Calculated properties

* Fe6In2N (Fm-3m): DFT-PBEsol highest spin moment of any atom 1.733 Bohr magnetons
* C$_{30}$H$_{15}$IN$_9$ (P1), at 1 GPa: r2SCAN+D3(BJ) (remark: doubtful: the cell isn't fully relaxed) highest spin moment of any atom 0.096 Bohr magnetons
* Ba$_2$UCoO$_6$ (Fm$\bar{3}$m): DFT (r2SCAN) highest spin moment of any atom 2.568 Bohr magnetons
* AmOCl (P4/nmm), uniaxially strained by +0.75% along [110]: AM05+U highest spin moment of any atom 6.116 Bohr magnetons
* tetragonal BiFeO$_3$: hybrid DFT (HSE06) highest spin moment of any atom 4.083 Bohr magnetons, median of the energy distribution of optical transitions 7.196 eV [measured: BiFeO3 (R3c): ordered moment 3.8 μB (for Fe, approximate)]
* CdCr$_2$VO$_6$ (R3), ordered R3 structure with 12% unlike-atom pairs: DFT (r2SCAN) highest spin moment of any atom 2.587 Bohr magnetons
* BaSr$_2$FeO$_5$ (Immm), alternating spin-up and spin-down (110) planes: hybrid DFT (HSE06) highest spin moment of any atom 2.060 Bohr magnetons
* ordered VS$_{0.5}$Se$_{1.5}$ (Pmm2), fixed Mo$_2$SSe$_3$ cell: HISS highest spin moment of any atom 1.681 Bohr magnetons
* In$_2$PbFeCl$_6$ (R$\bar{3}$), [11$\bar{2}$0] axis strained by -2.4%, remaining dimensions unchanged: DFT (r2SCAN) highest spin moment of any atom 3.443 Bohr magnetons
* LiCaFeO$_3$ (C2): DFT (r2SCAN) highest spin moment of any atom 4.024 Bohr magnetons
* Gd$_2$MoO$_6$ (I$\bar{4}$2m): DFT-PBEsol highest spin moment of any atom 6.783 Bohr magnetons
* La$_2$NiVO$_6$ (R$\bar{3}$), at 3 GPa: hybrid DFT (HSE06) highest spin moment of any atom 1.694 Bohr magnetons